Simulation summary

DFT (r2SCAN) predicts that a phosphorus atom occupying an arsenic lattice site in Sc4SiAsS2 [P2/m, #10] (1 out of 4) has a density of states within about 0.4 eV of the Fermi energy of 0.267 states/eV per atom.